Simulation summary

Q: What does r2SCAN on HSE06 geometries give for the complex formed by arsenic substituting for nitrogen and fluorine substituting for nitrogen (AsN–FN) in GaN (charge +1, spin 1/2, about C1 symmetry, nucleus: As with 4 Ga at 2.27 to 2.31 Å, part of the defect, 2.28 Å from the atom with the most spin) (remark: this charge is never the stable one; the isotropic part lacks core polarization; in a test radical the isotropic part was over 25% off the all-electron value)?
A: The isotropic part of the ⁷⁵As hyperfine interaction is 27.3 MHz and the b(⁷⁵As) (anisotropic hf term, A∥ = a + 2b) is 10.6 MHz.

Task: estimate the PBEsol on HSE06 geometries result for Os on Ga's site in zinc-blende GaAs (F-43m) (charge 0, spin 1/2, about C3v symmetry, nucleus: As with 4 Ga at 2.45 to 2.46 Å, 6.24 Å from the atom with the most spin, mean of 3 alike) (remark: sensitive to the k-mesh; the isotropic part lacks core polarization; in a test radical the isotropic part was over 25% off the all-electron value).
Answer: isotropic part of the ⁷⁵As hyperfine interaction 86.2 MHz and b(⁷⁵As) (anisotropic hf term, A∥ = a + 2b) 5.60 MHz